The (10-10) face of lithium hexafluorohafnate [P-31m] (8.6 Å thin film) was studied in DFT-PBE, where its theoretical lowest direct bandgap equals 7.727 eV.
Within HSE06@PBE, the (11-20) face of ordered Mg0.5Zn0.5S0.5Se0.5 [R3m] (6.0 Å thin film) is found to have a theoretical lowest direct bandgap of 3.520 eV.
A freestanding sheet of diantimony tritelluride [Pnma] (2-layer stack) was studied in HSE06@PBE, where its theoretical lowest direct bandgap equals 0.956 eV.
YAl3N4 [P3m1] was studied in DFT-HSE06, where its theoretical lowest direct bandgap equals 3.796 eV.
NaBeAs [P63/mmc] was studied in DFT-PBEsol, where its theoretical lowest direct bandgap equals 1.392 eV.
Within HSE06@PBE, the (111) face of dicesium tin hexaiodide [Fm-3m] (7.0 Å thin film) is found to have a theoretical lowest direct bandgap of 1.463 eV.
Within HSE06@PBE, the (110) face of rock-salt caesium fluoride (6.3 Å thin film) is found to have a theoretical lowest direct bandgap of 5.984 eV.
Within RPBE, LiCuO [I4/mmm] is found to have a theoretical lowest direct bandgap of 1.782 eV.